Calculated properties

| Compound | Case | Theory | Remark | Initial-state Zn 1s binding-energy shift (relative to its element's mean in the defect-free film) [eV] | Initial-state Zn 1s binding-energy shift (relative to the same atom without the defect) [eV] |
|---|---|---|---|---|---|
| amorphous 1:1:2 indium-gallium-zinc oxide | Zn atom (bonded to 4 O; 3.65 Å from the defect) at interstitial H (charge +1; as a hydroxyl; nearest metals Zn at 2.4 Å, Zn at 2.6 Å, Zn at 2.9 Å, In at 2.9 Å and In at 3.4 Å) | r2SCAN meta-GGA | not checked against measurements; a learned potential made the glass; without the cell's charged background, about 0.2 eV higher per unit of positive charge; with the core hole its sign may differ | -0.44 | 0.11 |